| compound | symmetry | functional | result |
|---|---|---|---|
| Ba2BiCa2SbSe | I4mm | r²SCAN+rVV10 | elastic stiffness C11 87.6 GPa; elastic stiffness C12 10.2 GPa; elastic stiffness C13 10.4 GPa; elastic stiffness C33 81.7 GPa; elastic stiffness C44 13.6 GPa; elastic stiffness C66 20.6 GPa |
| LiO8SbTa2 | Cmmm | r²SCAN | average electron effective mass 0.95 m_e |